Calculated properties

In₂SbBi in P4̄m2, Mg_In, 1 in 16
functional: r2SCAN+D4
computed electronic gap between occupied and empty levels: 0.000 eV

TaNb₃P₄ in P1
functional: hybrid DFT (HSE06)
computed electronic gap between occupied and empty levels: 0.047 eV

In₂Ga₄PSb₅ in P3m1, Sn_Sb (site 2 of 5), 5% Sn
functional: DFT-LDA
computed electronic gap between occupied and empty levels: 0.000 eV

TlCrOsO6 in P312
functional: optPBE-vdW
remark: doubtful: the moment doesn't fit the electron count, so bands are partly filled on this k-mesh
computed electronic gap between occupied and empty levels: 0.000 eV

CuSiO₃ (copper metasilicate) in Pmma
functional: r2SCAN+rVV10
remark: not the ground state
computed electronic gap between occupied and empty levels: 1.340 eV

CaSc2MoO6 in R3, H substituting for O (4-fold site), 1 in 24
functional: hybrid DFT (HSE06)
computed electronic gap between occupied and empty levels: 1.714 eV
total spin moment m_s of the cell: 9 μB
largest atomic spin magnetic moment: 1.864 μB

CoSb2O3Br2, Pb substituting for Sb in a sheet, 12.5% Pb
functional: hybrid DFT (HSE06)
remark: not the ground state
computed electronic gap between occupied and empty levels: 1.766 eV
total spin moment m_s of the cell: 13 μB
largest atomic spin magnetic moment: 2.964 μB

Sn₅Ge₁₁ in Pm, Si_Sn (site 5 of 5), 1 in 10
functional: hybrid DFT (HSE06)
computed electronic gap between occupied and empty levels: 0.000 eV

Mg₂C (dimagnesium carbide) in Fm3̄m, Ge_Mg, 1 in 32
functional: hybrid DFT (HSE06)
computed electronic gap between occupied and empty levels: 0.000 eV

Ga₂S₂Te in I4₁md, Sn_Te, 1 in 6
functional: hybrid DFT (HSE06)
computed electronic gap between occupied and empty levels: 1.198 eV

Li₂HgBr₄ in P4̄2m, Va_Br[0], 28-atom cell
functional: hybrid DFT (HSE06)
computed electronic gap between occupied and empty levels: 1.006 eV
total spin moment m_s of the cell: 1 μB
largest atomic spin magnetic moment: 0.343 μB

SnSi11 in P31m, neutral Cu interstitial, 36-atom cell
functional: WC
computed electronic gap between occupied and empty levels: 0.000 eV

MgCd₅Se₂Te₄ in P3m1, Sb_Te (site 3 of 4), 1 in 12
functional: hybrid DFT (HSE06)
computed electronic gap between occupied and empty levels: 0.000 eV

Ba₂ScAsO₆ in Fm3̄m, Sn_As, 1 in 4
functional: DD-r2SCANH
computed electronic gap between occupied and empty levels: 0.000 eV
largest atomic spin magnetic moment: 0.054 μB

Ga₄PAs₂Sb in Amm2, Se_P, 1 in 4
functional: DFT (r2SCAN)
computed electronic gap between occupied and empty levels: 0.000 eV

Mg₃MoO₆ in R3, Au_Mg (site 2 of 3), 16.7% Au
functional: HSE12
computed electronic gap between occupied and empty levels: 1.803 eV
total spin moment m_s of the cell: 1 μB
largest atomic spin magnetic moment: 0.499 μB

Pb₅SnS₂Te₄ in Pm, Pb_Te[0] (site 3 of 4), 24-atom cell
functional: DFT-LDA
remark: doubtful: the moment doesn't fit the electron count, so bands are partly filled on this k-mesh
computed electronic gap between occupied and empty levels: 0.000 eV

BeZnI₄ in I222, Cu_Zn, 1 in 8
functional: DD-RSH-CAM
computed electronic gap between occupied and empty levels: 4.756 eV
total spin moment m_s of the cell: 1 μB
largest atomic spin magnetic moment: 0.838 μB

TlAlMo2O8 in P-3m1, neutral O vacancy (2-fold site), 36-atom cell
functional: GW (G₀W₀@r2SCAN)
computed electronic gap between occupied and empty levels: 3.634 eV

MoO3-II in P21/m, Pt substituting for Mo, 25% Pt
functional: optB86b-vdW
remark: doubtful: the moment doesn't fit the electron count, so bands are partly filled on this k-mesh
computed electronic gap between occupied and empty levels: 0.000 eV

AcAuAsH in P3m1, neutral Au interstitial, 32-atom cell
functional: rSCAN
computed electronic gap between occupied and empty levels: 0.000 eV

RbKPdBr4 in Pmmm
functional: mTASK
computed electronic gap between occupied and empty levels: 2.083 eV

2H-molybdenum disulphide in P6₃/mmc, Hf_Mo, 25% Hf
functional: HISS
computed electronic gap between occupied and empty levels: 0.063 eV

Cu₂MoO₅ in C2/m
functional: hybrid DFT (HSE06)
computed electronic gap between occupied and empty levels: 2.824 eV
largest atomic spin magnetic moment: 0.747 μB

Sc5Al3N8 in Pmmm, C substituting for N (site 5 of 5), 12.5% C
functional: hybrid DFT (HSE06)
computed electronic gap between occupied and empty levels: 0.000 eV

SiGe in P3m1, neutral Si vacancy, 36-atom cell
functional: GFN1-xTB (tight binding)
computed electronic gap between occupied and empty levels: 0.000 eV

SrBiO₃ in R3, Liᵢ[0], 30-atom cell
functional: DD-r2SCANH
computed electronic gap between occupied and empty levels: 1.850 eV
total spin moment m_s of the cell: 1 μB
largest atomic spin magnetic moment: 0.161 μB

Cd₃S₂Te in P6₃mc, Cd_Te[0], 48-atom cell
functional: WC
computed electronic gap between occupied and empty levels: 0.000 eV

Ge₂SnF₈, Va_F[0] (site 1 of 3) in a sheet, 33-atom cell
functional: HISS
computed electronic gap between occupied and empty levels: 2.356 eV
total spin moment m_s of the cell: 1 μB
largest atomic spin magnetic moment: 0.235 μB

Hf₂Se₃ in P2₁/m
functional: rMS-RPBEl
computed electronic gap between occupied and empty levels: 0.000 eV

Bi₂O₂Te (bismuth oxytelluride) in I4/mmm
functional: HISS+SOC
computed electronic gap between occupied and empty levels: 0.160 eV

Sc₂SiO₅ (scandium oxyorthosilicate) in I4₁/amd, Va_Si[0], 32-atom cell
functional: DD-r2SCANH
computed electronic gap between occupied and empty levels: 4.441 eV
total spin moment m_s of the cell: 4 μB
largest atomic spin magnetic moment: 0.762 μB